YSbBr$_6$ (C2) was studied in the Bethe-Salpeter equation (on r2SCAN's bands), where its lowest singlet exciton binding energy from the Bethe–Salpeter equation equals 0.658 eV, its energy offset ΔE of the lowest optically bright exciton from the lowest singlet state equals 0.000 meV, its total oscillator strength of the first bright excitonic transition equals 2.29 per nm³, its oscillator strength of the first bright exciton along its strongest polarization direction equals 6.9 per nm³ and its exciton singlet–triplet splitting equals 838.7 meV.